Calculated properties

The reaction C=C + HCl → C(Cl)-CH of one molecule with one C=C bond in a-C:H with 36 at.% H (modeled as C96H54) (at one 1.37 Å bond picked for a low product, with the attacked C bonded to 1 H and 2 C, and the double bond's other C to 3 C at angles of 108° and 127° to the bond) was studied in rev-vdW-DF2 on r2SCAN+rVV10 geometries (remark: not checked against measurements; the glass is a bond-switching model; other bonds change too; the molecule is no longer intact at the start), where its ΔE(free molecule + empty glass → pre-reaction complex) equals -1.13 eV.

The reaction S-S + HCl → S-Cl + H-S of one molecule with one S-S bond in amorphous GeS2 (at one 2.06 Å bond picked for a low transition state, with the attacked S bonded to 1 S and 1 Ge, and the leaving S to 2 S at an angle of 107° to the bond) was studied in r2SCAN+rVV10 (remark: not checked against measurements; a learned potential made the glass), where its ΔE(free molecule + empty glass → pre-reaction complex) equals -0.16 eV.

Within PBE0-D3(BJ) on r2SCAN+rVV10 geometries, the reaction Sn-O + H2 → Sn-H + H-O of one molecule with one Sn-O bond in ZnSnO3 in non-crystalline form (at one 2.09 Å bond picked as typical, with the attacked Sn bonded to 6 O, and the leaving O to 2 Sn and 1 Zn at angles of 98° and 108° to the bond) (remark: not checked against measurements; a learned potential made the glass; the search is unsure in glasses with a metal) is found to have a ΔE(free molecule + empty glass → pre-reaction complex) of 0.79 eV.

The reaction Si-H + NH3 → Si-NH2 + H2 of one molecule with one Si-H bond in amorphous hydrogenated silicon-rich nitride (SiN:H) with 13 atomic percent hydrogen (simulation cell Si52N56H16) (at one 1.49 Å bond picked for a low product, with the attacked Si bonded to 1 H, 2 N and 1 Si, and the leaving H to 1 Si) was studied in r2SCAN+rVV10 (remark: not checked against measurements; the glass is a bond-switching model), where its ΔE(free molecule + empty glass → pre-reaction complex) equals -0.48 eV.

Within r2SCAN on r2SCAN+rVV10 geometries, the reaction Si-C + HBr → Si-Br + H-C of one molecule with one Si-C bond in amorphous SiOCN with 11% H (modelled as Si40O40N18C10H14) (at one 2.03 Å bond picked for a low transition state, with the attacked Si bonded to 1 O, 1 N and 2 C, and the leaving C to 4 Si at angles of 99°, 115° and 116° to the bond) (remark: not checked against measurements; the glass is a bond-switching model) is found to have a ΔE(free molecule + empty glass → pre-reaction complex) of -0.23 eV.

The reaction Nb-O + H2S → Nb-SH + H-O of one molecule with one Nb-O bond in Nb2O5 in non-crystalline form (at one 1.94 Å bond picked as typical, with the attacked Nb bonded to 7 O, and the leaving O to 2 Nb at an angle of 166° to the bond) was studied in r2SCAN+rVV10 (remark: not checked against measurements; a learned potential made the glass; the search is unsure in glasses with a metal), where its ΔE(free molecule + empty glass → pre-reaction complex) equals 0.40 eV.

The reaction Si-O + H2 → Si-H + H-O of one molecule with one Si-O bond in amorphous SiO2 of ordinary density, built by bond switching (at one 1.62 Å bond picked for a low transition state, with the attacked Si bonded to 4 O, and the leaving O to 2 Si at an angle of 122° to the bond) was studied in r2SCAN+rVV10 (remark: not checked against measurements; the glass is a bond-switching model), where its ΔE(free molecule + empty glass → pre-reaction complex) equals -0.12 eV.

The reaction W-O + H2 → W-H + H-O of one molecule with one W-O bond in WO3 in non-crystalline form (at one 1.69 Å bond picked as typical, with the attacked W bonded to 5 O, and the leaving O to 1 W) was studied in r2SCAN on r2SCAN+rVV10 geometries (remark: not checked against measurements; a learned potential made the glass; its cells are open ones, with large voids; the search is unsure in glasses with a metal), where its ΔE(free molecule + empty glass → pre-reaction complex) equals 0.02 eV.

Within PBE0-D3(BJ) on r2SCAN+rVV10 geometries, the reaction Ge-Ge + H2O → Ge-OH + H-Ge of one molecule with one Ge-Ge bond in GeSe in non-crystalline form (at one 2.56 Å bond picked as typical, with the attacked Ge bonded to 1 Se and 2 Ge, and the leaving Ge to 1 Se and 3 Ge at angles of 98°, 128° and 132° to the bond) (remark: not checked against measurements; a learned potential made the glass; other bonds change too; includes a lasting rearrangement of the glass) is found to have a ΔE(free molecule + empty glass → pre-reaction complex) of 0.04 eV.

Within PBE0-D3(BJ) on r2SCAN+rVV10 geometries, the reaction Hf-O + H2 → Hf-H + H-O of one molecule with one Hf-O bond in HfAl2O5 in non-crystalline form (at one 2.09 Å bond picked for a low transition state, with the attacked Hf bonded to 6 O, and the leaving O to 2 Al and 1 Hf at angles of 99° and 111° to the bond) (remark: not checked against measurements; a learned potential made the glass; the search is unsure in glasses with a metal) is found to have a ΔE(free molecule + empty glass → pre-reaction complex) of 0.65 eV.

Within rev-vdW-DF2 on r2SCAN+rVV10 geometries, the reaction Al-O + H2O → Al-OH + H-O of one molecule with one Al-O bond in LaAlO3 in non-crystalline form (at one 1.73 Å bond picked as typical, with the attacked Al bonded to 4 O, and the leaving O to 2 Al and 2 La at angles of 84°, 118° and 131° to the bond) (remark: not checked against measurements; a learned potential made the glass; other bonds change too; the search is unsure in glasses with a metal) is found to have a ΔE(free molecule + empty glass → pre-reaction complex) of -0.22 eV.

Within PBE0-D3(BJ) on r2SCAN+rVV10 geometries, the reaction Si-O + HCl → Si-Cl + H-O of one molecule with one Si-O bond in amorphous HfSiO4 (at one 1.62 Å bond picked as typical, with the attacked Si bonded to 4 O, and the leaving O to 2 Si at an angle of 138° to the bond) (remark: not checked against measurements; a learned potential made the glass; other bonds change too; the search is unsure in glasses with a metal) is found to have a ΔE(free molecule + empty glass → pre-reaction complex) of 0.86 eV.

Within r2SCAN on r2SCAN+rVV10 geometries, the reaction Si-O + H2S → Si-SH + H-O of one molecule with one Si-O bond in SiO2 glass with six Si atoms per OH group (represented by Si36O75H6) (at one 1.61 Å bond picked as typical, with the attacked Si bonded to 4 O, and the leaving O to 2 Si at an angle of 150° to the bond) (remark: not checked against measurements; the glass is a bond-switching model) is found to have a ΔE(free molecule + empty glass → pre-reaction complex) of -0.17 eV.

Within rev-vdW-DF2 on r2SCAN+rVV10 geometries, the reaction Ge-Se + H2S → Ge-SH + H-Se of one molecule with one Ge-Se bond in GeSe2 in non-crystalline form (at one 2.39 Å bond picked as typical, with the attacked Ge bonded to 4 Se, and the leaving Se to 2 Ge at an angle of 80° to the bond) (remark: not checked against measurements; a learned potential made the glass) is found to have a ΔE(free molecule + empty glass → pre-reaction complex) of 0.30 eV.

Within r2SCAN on r2SCAN+rVV10 geometries, the reaction Si-O + HBr → Si-Br + H-O of one molecule with one Si-O bond in low-k organosilicate glass (SiCOH) with a 1:3 CH3:Si ratio (Si30C10O55H30 supercell) (at one 1.62 Å bond picked for a low transition state, with the attacked Si bonded to 4 O, and the leaving O to 2 Si at an angle of 122° to the bond) (remark: not checked against measurements; the glass is a bond-switching model) is found to have a ΔE(free molecule + empty glass → pre-reaction complex) of -0.22 eV.

Within r2SCAN+rVV10, the reaction Si-C + HBr → Si-Br + H-C of one molecule with one Si-C bond in amorphous hydrogenated silicon carbide (a-SiC:H) containing 42 at.% hydrogen (Si40C44H60 model) (at one 1.89 Å bond picked for a low product, with the attacked Si bonded to 4 C, and the leaving C to 1 H and 3 Si at angles of 84°, 113° and 116° to the bond) (remark: not checked against measurements; the glass is a bond-switching model) is found to have a ΔE(free molecule + empty glass → pre-reaction complex) of 0.28 eV.

The reaction Ta-O + CH3OH → Ta-OCH3 + H-O of one molecule with one Ta-O bond in amorphous Ta2O5 (at one 1.9 Å bond picked for a low transition state, with the attacked Ta bonded to 6 O, and the leaving O to 2 Ta at an angle of 130° to the bond) was studied in r2SCAN+rVV10 (remark: not checked against measurements; a learned potential made the glass; other bonds change too; the search is unsure in glasses with a metal), where its ΔE(free molecule + empty glass → pre-reaction complex) equals -0.36 eV.

The reaction Si-O + H2 → Si-H + H-O of one molecule with one Si-O bond in SiOₓ (amorphous, x = 1.5, cell formula Si44O66) (at one 1.65 Å bond picked for a low product, with the attacked Si bonded to 2 O and 2 Si, and the leaving O to 2 Si at an angle of 153° to the bond) was studied in PBE0-D3(BJ) on r2SCAN+rVV10 geometries (remark: not checked against measurements; the glass is a bond-switching model), where its ΔE(free molecule + empty glass → pre-reaction complex) equals 0.02 eV.

The reaction La-O + H2O → La-OH + H-O of one molecule with one La-O bond in La2Hf2O7 in non-crystalline form (at one 2.5 Å bond picked for a low product, with the attacked La bonded to 7 O, and the leaving O to 2 Hf and 1 La at angles of 105° and 108° to the bond) was studied in rev-vdW-DF2 on r2SCAN+rVV10 geometries (remark: not checked against measurements; a learned potential made the glass; other bonds change too; the search is unsure in glasses with a metal; the energy may include a settling of the glass), where its ΔE(free molecule + empty glass → pre-reaction complex) equals -0.11 eV.